Simulation summary

r2SCAN on r2SCAN+rVV10 geometries run on Mo(110), with half a layer of O in threefold hollows (2×1), surface Mo atom (bonded to 2 O and 10 Mo, and to O of the adsorbate; 1.1 Å below the adsorbate-free surface's top heavy atom) beside the adsorbed product of the step MoO2Cl2 → MoO2Cl* + Cl*, coverage 0.89 per nm² (remark: the product may have lower forms) finished: ground-state Bader charge of Mo = 0.73 e, Bader charge on Mo in the core-hole state, including the charge of the hole = 0.28 e